First-principles data

compound, symmetry, system, functional, remark, result
beta′-MoO3, P21/c, "Cd substituting for Mo (4-fold site), 1 in 8", r2SCAN meta-GGA, -, net spin magnetisation per cell 3.999 μB; largest local spin magnetic moment μ_spin 0.977 μB
cubic K4H3F, Pm-3m, "O substitutional on F (O_F), 1 out of 4", HSE06 hybrid DFT, -, net spin magnetisation per cell 1 μB
K3BP2, C2/c, "neutral P vacancy, 24-atom cell", SOGGA, -, net spin magnetisation per cell 0.999 μB; largest local spin magnetic moment μ_spin 0.116 μB
triclinic ordered In0.625Ga0.375P0.625Sb0.375, P1, "Ru substitutional on Ga (Ru_Ga) (site 2 of 3), 1 out of 6", DFT (PBEsol), doubtful, net spin magnetisation per cell 0.452 μB; largest local spin magnetic moment μ_spin 0.153 μB
rhombohedral CuRhF6, R-3, "Bi substitutional on Rh (Bi_Rh), 1 out of 4", r2SCAN meta-GGA, -, net spin magnetisation per cell 8 μB; largest local spin magnetic moment μ_spin 0.938 μB
monoclinic Ca5MnSe6, C2/m, "Br substitutional on Se (Br_Se) (site 2 of 2), 1 out of 18", N12, -, net spin magnetisation per cell 14 μB; largest local spin magnetic moment μ_spin 4.191 μB
trigonal Ba3Rh2BiO9, P-3m1, "neutral O monovacancy (V_O) (next to 1 Rh), supercell of 30 atoms", DFT (PBEsol), -, net spin magnetisation per cell 4 μB; largest local spin magnetic moment μ_spin 0.680 μB
Sr2PrSbO6, P21/c, "Rb substituting for Sr, 25% Rb", HLE16, -, net spin magnetisation per cell 3 μB; largest local spin magnetic moment μ_spin 1.955 μB
CaSb2F12, -, "neutral F vacancy (site 1 of 6) in a sheet, 30-atom cell", SOGGA, -, net spin magnetisation per cell 1 μB; largest local spin magnetic moment μ_spin 0.281 μB
reznitskyite (CaMgVO4F), -, "Y substitutional on Ca (Y_Ca), 1 out of 4", DFT (PBEsol), -, net spin magnetisation per cell 1 μB; largest local spin magnetic moment μ_spin 0.518 μB
CoSb2O3Br2, -, "Pb substitutional on Sb (Pb_Sb) in a sheet, with 12.5% lead", DFT (PBEsol), not the ground state, net spin magnetisation per cell 13 μB; largest local spin magnetic moment μ_spin 2.473 μB
NbOBrI2, C2/m, "neutral Br vacancy, 30-atom cell", r2SCAN+rVV10, -, net spin magnetisation per cell 1 μB